Task: estimate the r2SCAN with HSE06 band edges result for the Pt<sub>B</sub> defect in boron nitride [No. 216] (remark: such peaks were too low in GaN).
Answer: E<sub>em</sub> (radiative h⁺ capture, initial charge -1) 3.28 eV